Q: What does ωB97X-D3(BJ) give for gaseous Si2H6?
A: The dipole moment is 0.00 D.